1. InAl7N8 (Cm), Ir_In, atomically ordered alloy: DFT-HSE06 nearest-neighbour distance dNN of Ir (neighbour: N), charge -1 2.07 Å, displacement of Ir from the lattice site in charge state -1 0.18 Å, nearest-neighbour distance dNN of Ir (neighbour: N), charge -2 2.01 Å, displacement of Ir from the lattice site in charge state -2 0.47 Å